Simulation summary

Task: estimate the HSE06 ΔSCF on r2SCAN geometries result for Mo on W's site next to a vacancy of S in 2H-WS2 (P63/mmc) (2H polytype, at the measured lattice, charge 0, atom: W with 5 S at 2.36 to 2.40 Å and 1 Mo at 3.03 Å, 2.4 Å from the defect) (remark: such values missed their lab check, which had only other elements).
Answer: W 4f BE shift vs. pristine crystal -0.06 eV